First-principles data

compound & space group & system & expt. & theory & remark & result \\
\hline
W2MoSnC4 & P3m1 & - & - & r2SCAN+rVV10 & - & density of states N(E) averaged over approximately E$_F$ ± 0.2 eV 0.337 states/eV per atom \\
LaCuAl$_2$Ga & No. 107 & (001)-plane biaxial strain: +3% & - & rMS-RPBEl & - & density of states N(E) averaged over approximately E$_F$ ± 0.2 eV 0.306 states/eV per atom; E$_{strained}$ − E$_{unstrained}$ 12.64 meV per atom; average in-plane stress (tensile positive) 3.421 GPa \\
LaPtN & No. 131 & - & - & BEEF-vdW & - & density of states N(E) averaged over approximately E$_F$ ± 0.2 eV 0.487 states/eV per atom \\
MgHf2Ir3 & P4/mmm & on the lattice of MgNb2Ir3 & - & BEEF-vdW & - & density of states N(E) averaged over approximately E$_F$ ± 0.2 eV 0.502 states/eV per atom \\
TiCr$_2$ & No. 227 & (001)-plane biaxial strain: -3% & - & r2SCAN & - & density of states N(E) averaged over approximately E$_F$ ± 0.2 eV 0.492 states/eV per atom; E$_{strained}$ − E$_{unstrained}$ 23.75 meV per atom; average in-plane stress (tensile positive) -9.863 GPa \\
FePt & P4/nmm & - & FePt (CuAuI type, P4/mmm): ordered moment 2.8 μB (for Fe, 300 K, ordered, moment parallel to c, neutron diffraction) & HSE06 & doubtful: it relaxed to a cell whose proportions differ from the given one's by over 8% & density of states N(E) averaged over approximately E$_F$ ± 0.2 eV 0.299 states/eV per atom; spin polarization ratio near the Fermi energy -21.86 %; maximum local spin moment 3.413 Bohr magnetons \\
NiAs-type titanium monoarsenide & - & shear strain of +3% between the [11$\bar{2}$0] and [1$\bar{1}$00] directions & - & LAK & - & density of states N(E) averaged over approximately E$_F$ ± 0.2 eV 0.761 states/eV per atom; Fermi velocity averaged over the Fermi surface 3.156 10⁵ m/s; E$_{strained}$ − E$_{unstrained}$ 2.885 meV per atom; σ$_{shear}$ 1.715 GPa \\
SrLaAgAl & F-43m & on the lattice of SrLaAgSn & - & r2SCAN & - & density of states N(E) averaged over approximately E$_F$ ± 0.2 eV 0.736 states/eV per atom; Fermi velocity averaged over the Fermi surface 4.005 10⁵ m/s; orientationally averaged unscreened plasma frequency 3.870 eV \\